Simulation summary

hexagonal perovskite rubidium cobalt trichloride; HSE06; V/N 27 Å3/atom
trigonal ordered GaSi0.5Ge0.5O3 (P31m, no. 157); PBEsol; V/N 12 Å3/atom
tetragonal ordered Cs0.25Rb0.75BaAs0.5Sb0.5 (I4mm, no. 107); r2SCAN; V/N 48 Å3/atom
tetragonal HfZr3NbN5 (hafnium zirconium niobium nitride) (I4mm, no. 107); PET-OMAD-S (machine-learned potential); V/N 11 Å3/atom